FeCo3N (Pm-3m), +1.2% uniaxial strain along [110] | PET-OMat-S (machine-learned potential) | volume: 10.4 Å3/atom
Mg2Se4Si (P-3m1) | AM05 | theoretical smallest valence-to-conduction band gap at the same k-point: 1.240 eV
Al2Pt3Rh3 (Pmmm) | HSE06 | volume: 14.0 Å3/atom
S2Se2TeZn5 (R3m) | r2SCAN | volume: 18.7 Å3/atom